First-principles data

[r2SCAN+rVV10] Mo_5 cluster on monolayer MoTe2, most stable isomer not lying flat on the surface: minimum intra-cluster Mo-Mo bond length = 2.28 angstrom, shortest distance to a surface Te atom = 2.69 angstrom, total Bader charge of the cluster = 0.82 e, net spin magnetisation of the cluster by Hirshfeld partitioning = 1.9 μB, binding energy of the cluster to the surface, relative to the free cluster in the same frozen geometry (positive if bound) = 4.51 eV
[r2SCAN+rVV10] a 5-atom Mo cluster on monolayer WSe2, lowest flat-lying form: minimum intra-cluster Mo-Mo bond length = 2.06 angstrom, shortest distance to a surface Se atom = 2.54 angstrom, total Bader charge of the cluster = 0.86 e, net spin magnetisation of the cluster by Hirshfeld partitioning = 0.0 μB, binding energy of the cluster to the surface, relative to the free cluster in the same frozen geometry (positive if bound) = 3.67 eV
[r2SCAN+rVV10] molybdenum cluster (n = 3) on a bare TiC(100) substrate, most favorable lying-down configuration: minimum intra-cluster Mo-Mo bond length = 2.19 angstrom, shortest distance to a surface C atom = 2.00 angstrom, total Bader charge of the cluster = 1.09 e, net spin magnetisation of the cluster by Hirshfeld partitioning = 0.0 μB, binding energy of the cluster to the surface, relative to the free cluster in the same frozen geometry (positive if bound) = 8.22 eV
[r2SCAN+rVV10] a 5-atom Mo cluster on Al(111), lowest heaped or upright form: minimum intra-cluster Mo-Mo bond length = 2.30 angstrom, shortest distance to a surface Al atom = 2.52 angstrom, net spin magnetisation of the cluster by Hirshfeld partitioning = 0.0 μB, binding energy of the cluster to the surface, relative to the free cluster in the same frozen geometry (positive if bound) = 10.45 eV
[r2SCAN+rVV10] Mo_5 cluster on graphene, most favorable lying-down configuration: minimum intra-cluster Mo-Mo bond length = 2.10 angstrom, shortest distance to a surface C atom = 2.24 angstrom, total Bader charge of the cluster = 1.69 e, net spin magnetisation of the cluster by Hirshfeld partitioning = 0.9 μB, binding energy of the cluster to the surface, relative to the free cluster in the same frozen geometry (positive if bound) = 2.86 eV
[r2SCAN+rVV10] Mo_2/SiO2(101) (α-cristobalite, 4.9 NH2 nm⁻²), most favorable lying-down configuration (remark: the surface is metastable, as it has a lower form): minimum intra-cluster Mo-Mo bond length = 1.98 angstrom, shortest distance to a surface N atom = 2.29 angstrom, total Bader charge of the cluster = 0.11 e, net spin magnetisation of the cluster by Hirshfeld partitioning = 0.1 μB, binding energy of the cluster to the surface, relative to the free cluster in the same frozen geometry (positive if bound) = 1.23 eV
[r2SCAN+rVV10] Mo 4-mer on monolayer hexagonal BN, most stable isomer not lying flat on the surface: minimum intra-cluster Mo-Mo bond length = 2.09 angstrom, shortest distance to a surface N atom = 2.30 angstrom, total Bader charge of the cluster = 0.66 e, net spin magnetisation of the cluster by Hirshfeld partitioning = 0.1 μB, binding energy of the cluster to the surface, relative to the free cluster in the same frozen geometry (positive if bound) = 1.80 eV
[r2SCAN+rVV10] cluster of 3 Mo atoms on Pt(111), most favorable lying-down configuration (remark: the program warned about an electronic state): minimum intra-cluster Mo-Mo bond length = 2.39 angstrom, shortest distance to a surface Pt atom = 2.56 angstrom, total Bader charge of the cluster = 1.84 e, net spin magnetisation of the cluster by Hirshfeld partitioning = 0.0 μB, binding energy of the cluster to the surface, relative to the free cluster in the same frozen geometry (positive if bound) = 11.35 eV
[r2SCAN+rVV10] cluster of 2 Mo atoms on Ru(0001), most favorable lying-down configuration: minimum intra-cluster Mo-Mo bond length = 3.00 angstrom, shortest distance to a surface Ru atom = 2.29 angstrom, total Bader charge of the cluster = 0.89 e, net spin magnetisation of the cluster by Hirshfeld partitioning = 0.0 μB, binding energy of the cluster to the surface, relative to the free cluster in the same frozen geometry (positive if bound) = 8.79 eV
[r2SCAN+rVV10] molybdenum cluster (n = 2) on a bare AlN(10-10) substrate, most stable isomer not lying flat on the surface: minimum intra-cluster Mo-Mo bond length = 2.05 angstrom, shortest distance to a surface N atom = 2.34 angstrom, total Bader charge of the cluster = 0.31 e, net spin magnetisation of the cluster by Hirshfeld partitioning = 0.8 μB, binding energy of the cluster to the surface, relative to the free cluster in the same frozen geometry (positive if bound) = 2.30 eV
[r2SCAN+rVV10] cluster of 6 Mo atoms on Cu(100), most favorable lying-down configuration: minimum intra-cluster Mo-Mo bond length = 2.16 angstrom, shortest distance to a surface Cu atom = 2.56 angstrom, total Bader charge of the cluster = 1.08 e, net spin magnetisation of the cluster by Hirshfeld partitioning = 0.0 μB, binding energy of the cluster to the surface, relative to the free cluster in the same frozen geometry (positive if bound) = 13.15 eV
[r2SCAN+rVV10] molybdenum cluster (n = 4) on a bare MgO(100) substrate, most stable isomer not lying flat on the surface (remark: the heaped form may be barely stable, or a saddle): minimum intra-cluster Mo-Mo bond length = 2.06 angstrom, shortest distance to a surface O atom = 2.15 angstrom, total Bader charge of the cluster = -0.12 e, net spin magnetisation of the cluster by Hirshfeld partitioning = 1.8 μB, binding energy of the cluster to the surface, relative to the free cluster in the same frozen geometry (positive if bound) = 2.93 eV
[r2SCAN+rVV10] cluster of 4 Mo atoms on Ta(110), most stable isomer not lying flat on the surface: minimum intra-cluster Mo-Mo bond length = 2.28 angstrom, shortest distance to a surface Ta atom = 2.52 angstrom, total Bader charge of the cluster = -0.81 e, net spin magnetisation of the cluster by Hirshfeld partitioning = 0.0 μB, binding energy of the cluster to the surface, relative to the free cluster in the same frozen geometry (positive if bound) = 13.63 eV
[r2SCAN+rVV10] 3-atom Mo cluster on bare Si0.5Ge0.5(100), with buckled dimers (p(2×2)), most stable isomer not lying flat on the surface (remark: may include a change of the surface itself; an atom lies within the surface): minimum intra-cluster Mo-Mo bond length = 2.23 angstrom, shortest distance to a surface Si atom = 2.50 angstrom, total Bader charge of the cluster = 1.18 e, net spin magnetisation of the cluster by Hirshfeld partitioning = 0.1 μB, binding energy of the cluster to the surface, relative to the free cluster in the same frozen geometry (positive if bound) = 9.23 eV
[r2SCAN+rVV10] molybdenum cluster (n = 2) on a bare NiAl(110) substrate, most favorable lying-down configuration: minimum intra-cluster Mo-Mo bond length = 2.07 angstrom, shortest distance to a surface Ni atom = 2.48 angstrom, total Bader charge of the cluster = -0.33 e, net spin magnetisation of the cluster by Hirshfeld partitioning = 0.1 μB, binding energy of the cluster to the surface, relative to the free cluster in the same frozen geometry (positive if bound) = 4.89 eV
[r2SCAN+rVV10] 2-atom Mo cluster on β-Si3N4(0001) with 6.0 Si-H and 6.0 NH per nm², minimum-energy geometry found, adsorbate–surface reaction allowed (remark: it reacts with the surface, and a lower structure may well be missing): minimum intra-cluster Mo-Mo bond length = 2.12 angstrom, shortest distance to a surface H atom = 1.76 angstrom, total Bader charge of the cluster = 1.35 e, net spin magnetisation of the cluster by Hirshfeld partitioning = 0.0 μB, binding energy of the cluster to the surface, relative to the free cluster in the same frozen geometry (positive if bound) = 2.82 eV
[r2SCAN+rVV10] Mo_2 cluster on TiN(111) with F at 100% of the next-layer N sites, most favorable lying-down configuration (remark: an idealized termination): minimum intra-cluster Mo-Mo bond length = 2.00 angstrom, shortest distance to a surface F atom = 2.53 angstrom, total Bader charge of the cluster = 0.22 e, net spin magnetisation of the cluster by Hirshfeld partitioning = 0.1 μB, binding energy of the cluster to the surface, relative to the free cluster in the same frozen geometry (positive if bound) = 0.40 eV
[r2SCAN+rVV10] a 3-atom Mo cluster on monolayer 1T-SnS2, lowest heaped or upright form: minimum intra-cluster Mo-Mo bond length = 2.10 angstrom, shortest distance to a surface S atom = 2.31 angstrom, total Bader charge of the cluster = 1.46 e, net spin magnetisation of the cluster by Hirshfeld partitioning = 0.1 μB, binding energy of the cluster to the surface, relative to the free cluster in the same frozen geometry (positive if bound) = 4.70 eV
[r2SCAN+rVV10] 4-atom Mo nanocluster on the CH3-capped Si(111) surface, one CH3 per top Si atom, most stable isomer not lying flat on the surface: minimum intra-cluster Mo-Mo bond length = 2.06 angstrom, shortest distance to a surface H atom = 2.10 angstrom, total Bader charge of the cluster = 0.19 e, net spin magnetisation of the cluster by Hirshfeld partitioning = 0.0 μB, binding energy of the cluster to the surface, relative to the free cluster in the same frozen geometry (positive if bound) = 1.06 eV
[r2SCAN+rVV10] cluster of 3 Mo atoms on W(110), most favorable lying-down configuration: minimum intra-cluster Mo-Mo bond length = 2.60 angstrom, shortest distance to a surface W atom = 2.47 angstrom, total Bader charge of the cluster = -0.24 e, net spin magnetisation of the cluster by Hirshfeld partitioning = 0.0 μB, binding energy of the cluster to the surface, relative to the free cluster in the same frozen geometry (positive if bound) = 12.96 eV
[PBEsol] cluster of 6 Mo atoms on Rh(111), most favorable lying-down configuration: minimum intra-cluster Mo-Mo bond length = 2.36 angstrom, shortest distance to a surface Rh atom = 2.43 angstrom, total Bader charge of the cluster = 2.11 e, net spin magnetisation of the cluster by Hirshfeld partitioning = 0.0 μB, binding energy of the cluster to the surface, relative to the free cluster in the same frozen geometry (positive if bound) = 20.83 eV